DFT results

(101)-oriented alpha-cristobalite SiO2 with 4.9 Q3 Si-OH surface sites per nm², band of the C-C stretch of CH3 bonded to C (mixed with the rock of CH3 bonded to C; the higher in wavenumber of 2 such; 2 modes per cell) at the reacting site after the step O-H* + Hf(OEt)4 → O-Hf(OEt)3* + EtOH, in-plane cell area of 1.6 nm² by PBEsol (remark: not checked against measurements; the product may have lower forms) -> IR intensity per cell from the dynamic dipole normal to the surface 0.1 km/mol
H-terminated Si(100)-(2×1) (one H per dimer atom), band of the antisymmetric B-H stretch of BH2 bonded to B (one mode per cell) at the reacting site after the step Si-H* + B2H6 → Si-B2H5* + H2, in-plane cell area of 1.2 nm² by PBEsol (remark: not checked against measurements; the product may have lower forms; rough, from few k-points) -> integrated IR absorption intensity per cell, summed over both in-plane polarisations 15 km/mol
β-Si3N4(0001) with 6.0 NH2 and 6.0 NH per nm², band of the scissor of NH2 bonded to two Si (one mode per cell) at the reacting site after the step N-H* + MoF6 → N-MoF5* + HF, 1.5 nm² cell by PBEsol (remark: not checked against measurements; other bonds also changed, which the equation doesn't show; the product may have lower forms) -> IR intensity per cell from the dynamic dipole normal to the surface 10 km/mol